Simulation summary

bare (100) face of TiN, Hf atom (bonded to 4 N, and to N of the surface) of intact adsorbed Hf(NMe2)4, surface concentration Γ = 0.86 nm⁻² | RPBE ΔSCF on r2SCAN+rVV10 geometries (remark: its lab check passed, but had no case like this; its calibration, in a metal, may not carry over; less sure for a transition metal in a compound) | core-level Hf 4f7/2 binding energy (from the Fermi level, calibrated to one measured line) 15.80 eV
Si3N4 (P63/m), β-Si3N4 prototype, triaxial tension with principal stresses σ_1 = σ_2 = σ_3 | PBEsol | hydrostatic tensile stress (at 12% mean linear strain) 41.1 GPa | hydrostatic tensile stress (at 13% mean linear strain) 41.4 GPa | hydrostatic tensile stress (at 13.5% mean linear strain) 41.3 GPa
H adatom on Rh(111) precovered with 6.0 CO per nm², 1.01 nm² surface supercell | r2SCAN+rVV10//rev-vdW-DF2 (remark: the same calculation in rev-vdW-DF2 missed its lab check on clean surfaces; the slab's lower magnetic state isn't used) | formation energy (against H2(g)) -0.62 eV | change in adsorption energy from the clean surface (positive if weaker) 0.02 eV
the reaction CH3O* → HCHO* + H* on Al/Ni-terminated NiAl(110) | harmonic transition-state theory on optB88-vdW//rev-vdW-DF2 (remark: the same calculation in rev-vdW-DF2 missed its lab check on barriers) | log10 of the forward rate constant in s⁻¹ (200 °C) -0.5 | log10 of the forward rate constant in s⁻¹ (300 °C) 1.7 | log10 of the forward rate constant in s⁻¹ (400 °C) 3.3 | log10 of the backward rate constant in s⁻¹ (300 °C, per site at unit coverages) 7.3
adsorbate reaction SiCl* + H* ⟶ HCl* + Si* on the (0001) surface of cobalt | harmonic transition-state theory on rev-vdW-DF2 (remark: this method missed its lab check on barriers; the path may rise further; only an estimate, as no saddle converged) | log10 of the forward rate constant in s⁻¹ (200 °C, per site at unit coverages) -15.7 | log10 of the forward rate constant in s⁻¹ (300 °C, per site at unit coverages) -10.4 | log10 of the forward rate constant in s⁻¹ (400 °C, per site at unit coverages) -6.6 | log10 of the backward rate constant in s⁻¹ (300 °C, per site at unit coverages) 3.2
amorphous Al2O3 with 7.2 OH/nm², reaction Ti(NMe2)4 → TiC8H24N4(H)* (in which the surface's O-H bond parts, with what it took from the surface in brackets; Ti(NMe2)4 = tetrakis(dimethylamido)titanium), 1.11 nm² periodic slab, gas held at 10 Pa | transition-state theory on r2SCAN+rVV10 (remark: this method missed its lab check on sticking probabilities; no saddle was found; one patch of a glass that a learned potential made; the product can fall back, so it assumes a further step that takes 1 s; the slab has a lower form) | log10 of the net rate per site in s⁻¹, ignoring competing reactions (150 °C) 4.2 | log10 of the net rate per site in s⁻¹, ignoring competing reactions (250 °C) 0.8 | log10 of the net rate per site in s⁻¹, ignoring competing reactions (350 °C) -2.3 | log10 of the net rate per site in s⁻¹, ignoring competing reactions (450 °C) -4.5
amorphous In-Ga oxide (In:Ga = 1:5), O atom (of those within 4 Å) whose 1s level changes most at an O vacancy (charge +2) | r2SCAN ΔSCF (remark: not checked against measurements; a learned potential made the glass; without the cell's charged background, about 0.2 eV higher per unit of positive charge; some sites aren't minima in HSE06; some sites include a lasting rearrangement of the glass) | core-level O 1s binding-energy shift (relative to its element's mean in the defect-free film, mean over 8 sites) 0.29 eV | core-level O 1s binding-energy shift (relative to its element's mean in the defect-free film, lowest of 8 sites) -0.88 eV | core-level O 1s binding-energy shift (relative to its element's mean in the defect-free film, highest of 8 sites) 0.97 eV
breakup of surface-bound CH3O into an adsorbed CH3 fragment and one oxygen adatom on the scandium/silicon-terminated (010) face of ScSi (c the shortest axis, b the longest) | harmonic transition-state theory on optB88-vdW//rev-vdW-DF2 (remark: the same calculation in rev-vdW-DF2 missed its lab check on barriers; the program warned about an electronic state) | log10 of the backward rate constant in s⁻¹ (300 °C, per site at unit coverages) -7.7
c-Si, interstitial Os, charge 0, spin 1, about Td symmetry, nucleus: Os with 10 Si at 2.45 to 2.72 Å, part of the defect and with the most spin | HSE06 (remark: transition-metal guests' couplings missed their lab check; much of the isotropic part may be the PAW potential's error; the PAW potential made test molecules' isotropic parts too large; the orbital term is left out, and may be large; the isotropic part lacks core polarization; in a test radical the isotropic part was over 25% off the all-electron value) | isotropic ¹⁸⁹Os hyperfine coupling a -159 MHz
InGaZnO4 in the amorphous state, O atom (bonded to 1 In and 2 Ga; to 1 In, 2 Ga and 1 Zn without the defect; 2.83 Å from the defect) at an O vacancy (charge +2; the missing O was bonded to 1 In, 1 Ga and 2 Zn; nearest metals Zn at 2.2 Å, Zn at 2.4 Å, In at 2.4 Å, Ga at 3.0 Å and In at 3.6 Å) | HSE06 on r2SCAN geometries (remark: such values missed their lab check; a learned potential made the glass; includes a lasting rearrangement of the glass) | quadrupole coupling C_Q of ¹⁷O 5.34 MHz
aqueous conversion of [Ni(C7H4O3)(H2O)4] (octahedral, triplet, ligand bound by 1 carboxyl O and 1 phenolic O) to [Ni(C7H5O3)(OH)(H2O)4] (octahedral, triplet, ligand bound by 1 carboxyl O, protonated at phenolic O), balanced by liquid water; ligand, in any protonation state: salicylate | LC-ωPBE-D3(BJ)/SMD//B3LYP-D4 with no outer waters (remark: not checked against measurements) | standard Gibbs energy change at 25 °C 31.7 kJ/mol
gaseous ZrF, name: zirconium monofluoride | ωB97M-V//ωB97X-D3(BJ) (remark: a ground state's spin is unsure) | Zr 5s share of the orbital emptied by vertical ionization 87 % | Zr 4d share of the orbital emptied by vertical ionization 8 % | share of the orbital emptied by vertical ionization that lies outside the free atoms' occupied shells 4 % | root-mean-square radius of the orbital emptied by vertical ionization 2.0 Å
dissociation of adsorbed Cp into cyclo[CCHCHCHCH]* and H* on the Al/Sc-terminated Al3Sc(111) surface | RPBE//rev-vdW-DF2 | activation barrier from the adsorbed reactant 1.75 eV
(10-14) twin boundary in WC-type MoP | PBEsol (remark: not checked against measurements; a lower structure may exist) | work of separation 3.91 J/m²
the gas-phase dissociative electron attachment e⁻ + GeMe(NH2) → GeMe⁻ + NH2 | B2GP-PLYP-D3(BJ)//ωB97X-D3(BJ) (remark: not checked against measurements) | thermochemical threshold energy at 0 K 3.03 eV
amorphous Al2O3/amorphous In3GaZn2O8 heterostructure, Ga atom (bonded to 6 O at 1.87 to 2.28 Å; 3.1 Å from the defect's centre; at the interface) at an O vacancy (charge 0; 2.8 Å into the amorphous In3GaZn2O8 from the interface) in a stack | r2SCAN ΔSCF on HSE06 geometries (remark: atoms' shifts narrowly missed their lab check; one small model of the interface; includes a wider rearrangement of the stack; not converged with the cell's size) | core-level Ga 2p binding-energy shift (relative to the same atom without the defect) 0.31 eV
cubic Laves phase YAl2, cell and coordinates from the r²SCAN meta-GGA | r2SCAN + SOC + Boltzmann transport with a constant mean free path (remark: the same calculation in r2SCAN missed its lab check) | apparent carrier density from the size of the mean Hall coefficient at 295 K 2.82 ×10²² cm⁻³ | Hall mobility at 295 K per nm of mean free path 1.27 cm²/(V s)
TlNa2 (C2221), r2SCAN-relaxed structure, a < c < b | LAK + Boltzmann transport with a constant mean free path (remark: the same calculation in r2SCAN missed its lab check) | apparent carrier density from the size of the mean Hall coefficient at 295 K 0.163 ×10²² cm⁻³ | Hall mobility at 295 K per nm of mean free path 3.11 cm²/(V s)
adsorbate cyclo[CCHCHCHCH] on a CoAl(110) slab with Al and Co both in the terminating layer | rev-vdW-DF2 | shortest bond from adsorbate C to surface Al 1.98 Å | shortest bond from adsorbate C to surface Co 2.07 Å | longest C-C bond length within the adsorbate 1.47 Å | C-H bond length within the adsorbate 1.09 Å
4H-SiC(0001), with one OH on each top Si atom, ordered monolayer of the aminosilane C22H49NSi (O-H* + R-SiMe2(NMe2) → O-SiMe2R* + HNMe2, R = octadecyl), coverage 2.44 molecules nm⁻², 1 per surface cell | rev-vdW-DF2 (remark: this kind of calculation missed its lab check; on the hexagonally stacked one of this polytype's two terraces; such tilts were far too large) | tilt of the tails from the surface normal 63 degrees
hydrogen interstitial (H_i) in a-In-Ga-Zn-O with In:Ga:Zn = 1:3:6, q = -1, d(H–Zn) = 1.68 Å, 1.72 Å, d_min(H···O) = 2.66 Å | r²SCAN (remark: a learned potential made the glass; this method's wavenumbers just missed their lab check) | highest harmonic wavenumber of H 1414 cm-1 | Bader charge of H -0.42 e
[VOCl(OH)(H2O)2] (solvent: water), distorted trigonal bipyramidal, doublet | ωB97M-V/SMD//B3LYP-D4 with no outer waters | HOMO energy -9.644 eV | LUMO energy (may be a diffuse state) 0.502 eV | continuum solvation energy -124.7 kJ/mol | dipole moment 4.68 D
silicon-rich hydrogenated amorphous silicon nitride (SiN:H) with 13% H (modelled as Si52N56H16), reaction Si-N + HF → Si-F + H-N of one molecule with one Si-N bond, at one 1.75 Å bond picked as typical, with the attacked Si bonded to 4 N, and the leaving N to 3 Si at angles of 118° and 127° to the bond | r2SCAN+rVV10 (remark: barely checked against measurements; the glass is a bond-switching model; probably about 0.2 eV too low, to judge by coupled cluster on molecules; the attacked bond doesn't fully break; a higher saddle may lie on the way) | transition-state energy (relative to the free gas and the empty glass) 1.01 eV | activation barrier (from the molecule's lowest state beside the bond) 1.63 eV
clean Cu(111) vs. amorphous SiO2 with 4.1 OH/nm², initial uptake of (cyclopentadienyl)tris(dimethylamido)hafnium after the inhibitor butyl(dimethylamino)dimethylsilane (100 Pa; a layer with a one-molecule gap in each cell wherever it stays), P_prec = 10 Pa | transition-state theory on rev-vdW-DF2//r2SCAN+rVV10 (no better than guessing on published processes) (remark: this method missed its lab check on sticking probabilities; first steps on ideal surfaces, not a film's selectivity; one patch of a glass that a learned potential made; the slab has a lower form; this approach missed its lab check on selectivity; uptake on Cu(111) is rough; uptake on SiO2 may be too high) | log10 of the uptake rate on Cu(111) over that on SiO2 (150 °C) -1.6 | log10 of the uptake rate on Cu(111) over that on SiO2 (250 °C) -2.2 | log10 of the uptake rate on Cu(111) over that on SiO2 (350 °C) -1.9